DFT results

| Crystal | Symmetry | System | Theory | Result | expt. |
|---|---|---|---|---|---|
| gallium(III) selenide (Ga2Se3) | #62 | using the Sb2Se3 cell parameters | r²SCAN+rVV10 | calculated E_gap 0.88 eV | unstrained Ga2Se3 (phase not stated): band gap 1.9 eV |
| WTaGe2Si2 | #38 | - | DFT-PBEsol | electronic DOS in a window of about ±0.2 eV centered on the Fermi energy 0.256 states/eV per atom; arithmetic mean of the Voigt and Reuss shear moduli 157.5 GPa; polycrystalline Young's modulus (Hill) 371.8 GPa; polarization-averaged intraband plasma energy 4.369 eV; orientationally averaged ρλ figure of merit 17.22 10⁻¹⁶ Ω m²; Hill-averaged Poisson ratio 0.181 | - |